First-principles data

compound; system; method; remark; transition-state energy referenced to the reactants at infinite separation [eV]; activation energy Ea referenced to the adsorbed state [eV]; ΔETS, inhibited minus uninhibited surface, each at its best site [eV]; final-state energy with products adsorbed, relative to reactants at infinite separation [eV]; reaction energy including product desorption, relative to the separated reactants [eV]
amorphous SiO2 with 4.1 OH per nm²; "reaction O-H* + Hf(MeCp)2Me(OMe) → O-Hf(MeCp)2(OMe)* + CH4 (Hf(MeCp)2Me(OMe) = methoxo(methyl)bis(methylcyclopentadienyl)hafnium) at a full inhibitor layer of bis(dimethylamino)dimethylsilane (bound by SiMe2(NMe2)2 + H* → SiC4H12N* + C2H7N; 2.1 per nm²), less one molecule per cell,, 1.45 nm² cell"; ωB97M-V//r²SCAN+rVV10; "not checked against measurements; one patch of a glass that a learned potential made; the reference layer relaxed to a lower form; the slab has a lower form"; 0.06; 1.11; 0.67; -2.42; -2.30